DFT results

Formula, Symmetry, Case, Theory, Remark, Result
tetragonal AuCu4, I4/m, -, DFT-HSE06, -, density of states within about 0.2 eV of the Fermi level 0.226 states/eV per atom
Nb3Mo2Ru, -, "film, in (010) orientation,, ~14 Å thick ({110} of the parent cubic lattice), outermost Ru replaced by Pt", DFT-HSE06, -, computed band gap 0.00 eV
Ba2MgAu, -, "film, in (110) orientation,, ~8 Å thick, indexed on the ordered crystal's axes, outermost Au replaced by Cu", DFT-r2SCAN, -, density of states within about 0.2 eV of the Fermi level 1.071 states/eV per atom
CoCuAl, P3m1, -, DFT-PBEsol, -, bulk modulus 151 GPa
triclinic CrFe8Ga3, P-1, intermediate pair configuration, DFT-PBEsol, doubtful, density of states within about 0.4 eV of the Fermi level 0.889 states/eV per atom; spin polarisation near the Fermi level -12.38 %; net spin moment of the cell 28.93 μB; largest spin moment on one atom 2.167 μB; interaction energy of the pair (negative for attraction) -0.030 eV
mitrofanovite Pt3Te4, -, "substitutional B on the Te site (site 2 of 2), 1-in-16 replacement", PET-OMAD-S (machine-learned potential), -, substitution energy 1.86 eV
orthorhombic LaPt2Au2, Immm, -, PET-MAD-S 1.6 (machine-learned potential), doubtful: it relaxed to a cell whose proportions differ from the given one's by over 8%, highest zone-centre vibration of the computed cell 185.4 cm⁻¹; energy of mixing from LaAu4 and LaPt4 in the I4/mmm structure -2.051 meV/atom
hexagonal Hf4SnC2Se, P-6m2, "substitutional Br on the Se site, 1-in-4 replacement", DFT-r2SCAN, doubtful, substitution energy 1.43 eV
HgI2, -, "neutral Hg vacancy in a sheet, 24-atom cell", HISS, -, computed widest gap near the Fermi level 2.714 eV; computed gap between filled and empty levels 2.714 eV
rhombohedral Hg3ZnSe2Te2, R3m, -, DFT-PBEsol, -, computed band gap 0.00 eV
SbAsTe3, Pnma, "sheet, 2 layers", sX-LDA, -, electron affinity 4.33 eV
Mg6Ir2Ag, P-3m1, "(11-20) surface, 6.8 Å film", HISS, -, computed band gap 0.00 eV
trigonal TiRhAs, P31m, -, r2SCAN+rVV10, -, density of states within about 0.4 eV of the Fermi level 0.666 states/eV per atom
monoclinic KAsF6, C2/m, "(010) surface plane, 3.8 Å thick film", DFT-HSE06, -, mean distance to the nearest neighbour 1.842 Å; distance between the film's outermost nuclei 2.424 Å; shortest distance between two atoms 1.733 Å
tetragonal TaNiAl2, P4/mmm, "(110) surface plane, 6.0 Å thick film", r2SCAN+rVV10, -, surface energy 2.33 J/m2
tetragonal Ca2MgPt4Al3, P-4m2, "substitutional Pb on the Mg site, 1-in-4 replacement", DFT-r2SCAN, -, lattice constant a 4.298 Å; lattice constant c 10.44 Å; mean distance from the doped site to its 8 nearest neighbours 2.894 Å; change in volume per atom 2.284 %